Computed values

HSE06 gives PbHg3S2Se2 (Fmm2) a ΔE_f of -0.27 eV per atom. WC predicts that RuIr2Ge (Fm-3m) has a ΔE_f of 0.38 eV per atom. r²SCAN gives Sc3As2Se (P-3m1) a ΔE_f of -1.73 eV per atom. PET-OMat-S (machine-learned potential) gives Ag7Pb (Fm-3m) a ΔE_f of 0.05 eV per atom. GGA-PBEsol gives Sr2Hf2ZrO8 (C2/m) a ΔE_f of -3.46 eV per atom. GGA-PBEsol gives Mo2Cu3 (P4/nmm) a ΔE_f of 0.18 eV per atom. r²SCAN predicts that Ni2CoSn (F-43m) (remark: doubtful) has a ΔE_f of 0.00 eV per atom. PET-OMat-S (machine-learned potential) predicts that CsNa2Sb (R-3m) has a ΔE_f of -0.40 eV per atom. rev-vdW-DF2 gives Pd2SbTe3 (P-3m1) a ΔE_f of -0.30 eV per atom. AM05 predicts that Ni3CuAl4 (Pmmm) has a ΔE_f of -0.58 eV per atom. MACE-MPA-0 (machine-learned potential) predicts that La2MnCuSi4 (Amm2) has a ΔE_f of -0.61 eV per atom. MACE-MPA-0 (machine-learned potential) gives ZrSn3TeS7 (Pm) (remark: doubtful: it includes the strain energy of another functional's geometry) a ΔE_f of -0.59 eV per atom. PET-MAD-S 1.6 (machine-learned potential) predicts that ordered Hg0.6Zn0.4Te (R3m) has a ΔE_f of -0.35 eV per atom. optB88-vdW gives MnTiF6 (Fm-3m) (remark: doubtful: it includes the strain energy of another functional's geometry) a ΔE_f of -3.26 eV per atom. LDA predicts that IrRhNi2Al4 (R-3m) has a ΔE_f of -0.85 eV per atom. PET-OMat-S (machine-learned potential) gives Sc4CoAu2Ga (R-3m) a ΔE_f of -0.62 eV per atom. SevenNet-0 (machine-learned potential) gives B3AlNP3 (Amm2) a ΔE_f of -0.44 eV per atom. r²SCAN gives CaPt2GeSi (P4/nmm) a ΔE_f of -0.93 eV per atom. HSE06 predicts that Al4CN2S (I-42m) has a ΔE_f of -0.97 eV per atom. GGA-PBEsol gives Ge3Bi6SbAs2 (C2/m) a ΔE_f of 0.12 eV per atom. WC gives RhGa2Al6 (P-62m) (remark: doubtful: it includes the strain energy of another functional's geometry) a ΔE_f of -0.27 eV per atom. GAM gives PbAt2 (P63mc) (remark: doubtful: it includes the strain energy of another functional's geometry) a ΔE_f of -0.76 eV per atom. MS2 gives BaAgSn6 (P4/mmm) (remark: doubtful: it includes the strain energy of another functional's geometry) a ΔE_f of -0.23 eV per atom. GGA-PBEsol gives Fe2P-type Pd2Si a ΔE_f of -0.75 eV per atom. When it is measured, the formation enthalpy is -240 kJ/mol (298 K). r2SCAN+D3(BJ) gives GeSeTe (Immm) a ΔE_f of -0.11 eV per atom. LDA predicts that C6H9BF3NO (P21/c) (remark: doubtful: it includes the strain energy of another functional's geometry) has a ΔE_f of -0.86 eV per atom. r²SCAN predicts that Ni3AgSn2Bi (Cm) has a ΔE_f of 0.02 eV per atom. OFR2 gives HfZrSn2As2 (P4mm) a ΔE_f of -0.56 eV per atom. PET-OMat-S (machine-learned potential) gives Y3Zn4Al2 (C2/m) a ΔE_f of -0.46 eV per atom. r²SCAN predicts that Cs2WO3 (P-62c) has a ΔE_f of -1.96 eV per atom. GGA-PBEsol predicts that ordered Cd0.2Zn0.8O (I4/mmm) has a ΔE_f of -1.27 eV per atom. SevenNet-l3i5 (machine-learned potential) predicts that Li3SbSe4 (I4/mmm) has a ΔE_f of -0.70 eV per atom.